First-principles data

AM05 predicts that cadmium replacing aluminum (site 1 of 2) in Al$_2$NbO$_8$Ta [#8] (1 in 6) (remark: doubtful: it includes the strain energy of another functional's geometry) has a substitution energy E$_{sub}$ of 7.56 eV.